DFT results

Ge1 Si3 Ti4 (space group P2/m), (001) in-plane biaxial strain of +2.4%, no out-of-plane cell relaxation by PBEsol => average nearest-neighbour interatomic distance 2.630 Å, shortest Ge nearest-neighbour distance 2.678 Å, maximum distance from Ge to its first-shell neighbors 3.014 Å
Ag2 Br1 Cu2 P1 (space group P4mm), in the unit cell of Ag<sub>2</sub>Cu<sub>2</sub>PCl by LDA => average nearest-neighbour interatomic distance 2.415 Å, average distance from the Br site to its first coordination shell 2.482 Å
C1 N3 Nb4 (space group Cmmm), in the unit cell of Hf<sub>4</sub>CN<sub>3</sub> by PBEsol => average nearest-neighbour interatomic distance 2.228 Å, average Nb-site bond length (6 nearest neighbors) 2.269 Å
Ni1 Pt1 (space group R-3m), under +4.5% shear between [0001] and [11-20] by PBE => average nearest-neighbour interatomic distance 2.592 Å, shortest Ni nearest-neighbour distance 2.592 Å, maximum distance from Ni to its first-shell neighbors 2.715 Å
C1 N2 Ti4 (space group I4/mmm), in the unit cell of Hf<sub>4</sub>CN<sub>2</sub> by PBEsol => average nearest-neighbour interatomic distance 2.184 Å, average distance from the Ti site to its first coordination shell 2.251 Å
Ni3 Pd1 Si4 (space group Pm), (001) in-plane biaxial strain of +3%, no out-of-plane cell relaxation by PBEsol => average nearest-neighbour interatomic distance 2.332 Å, shortest Ni nearest-neighbour distance 2.273 Å, maximum distance from Ni to its first-shell neighbors 2.816 Å
HgCd3S3Se (space group P3m1), on the lattice of HgZn3S3Se by PBEsol => average nearest-neighbour interatomic distance 2.389 Å, average Cd-site bond length (4 nearest neighbors) 2.408 Å
FeB-type TiSi, (100) in-plane biaxial strain of +2.4%, no out-of-plane cell relaxation by PBE => average nearest-neighbour interatomic distance 2.539 Å, shortest Si nearest-neighbour distance 2.457 Å, maximum distance from Si to its first-shell neighbors 2.799 Å